DFT results

Q: What does GGA-PBEsol give for CdZn7Se2Te6 (space group Pmm2) (+0.8% biaxial strain in the (010) plane)?
A: The volume is 27.4 Å³/atom.

Q: What does GGA-PBEsol give for ordered Sr₀.₇₅Ca₀.₂₅O (space group Pm3̄m)?
A: The volume is 16.1 Å³/atom.

Q: What does MACE-MPA-0+D3(BJ) (machine-learned potential) give for Au2 Cs3 I1 (space group Immm)?
A: The energy of formation is -0.73 eV/atom.

Q: What does LDA give for NaAgCaPbCl6 (space group R3)?
A: The energy of formation is -1.77 eV/atom.

Q: What does GGA-PBEsol give for ordered Ga₀.₄Al₀.₆N (space group I4/mmm) ([110]–[001] shear strain: +3.6%)?
A: The energy relative to the unstrained cell is 9.342 meV/atom and the shear stress is 9.495 GPa.

Q: What does LDA give for As2 Mo1 Ta1 (space group Imm2) (ε_biax = -1% in the (100) plane)?
A: The calculated band gap is 0.00 eV.

Q: What does rev-vdW-DF2 give for Zr2CN (space group Pmma)?
A: The density of states within about 0.2 eV of the Fermi level is 0.394 states/eV per atom.

Task: estimate the TASK result for NiSe₂ (nickel diselenide) (space group P3̄m1).
Answer: density of states within about 0.4 eV of the Fermi level 0.457 states/eV per atom

Task: estimate the GGA-PBEsol result for Mg4 S2 Se3 Zn1 (space group Imm2).
Answer: volume 23.9 Å³/atom

Task: estimate the r²SCAN result for ordered InP₀.₄Sb₀.₆ (space group R3m).
Answer: lowest optical phonon at the zone centre (negative if imaginary) 27.73 cm⁻¹ and lattice thermal conductivity across the c axis at 300 K 10.76 W/(m K)

Task: estimate the GGA-PBEsol result for In1 Zr8 (space group I4/mmm).
Answer: energy of formation -0.11 eV/atom

Q: What does HISS give for C1 Mo1 Ti2 (space group C2/m)?
A: The lowest optical phonon at the zone centre (negative if imaginary) is 142.5 cm⁻¹.

Task: estimate the r²SCAN result for Zn3Zr2TiN6 (space group P31m).
Answer: volume 11.8 Å³/atom

Task: estimate the r²SCAN result for Ga1 In2 P3 (space group I4̄m2) (pressurized to 8 GPa).
Answer: change in volume -8.531 %

Task: estimate the WC result for Br2 Cs3 I1 (space group P3̄m1).
Answer: energy of formation -1.84 eV/atom

Q: What does r2SCAN+D3(BJ) give for K1 Se4 Ta1 Tl2 (space group I4̄2m)?
A: The energy of formation is -0.90 eV/atom.